First-principles data

With vdW-DF-C09, we obtain for hcp Ir (P63/mmc) (remark: doubtful) a ⟨vF⟩ of 5.282 10⁵ m/s. With DFT (LDA), we obtain for CrB-type ZrSi (remark: doubtful) a ⟨vF⟩ of 5.011 10⁵ m/s.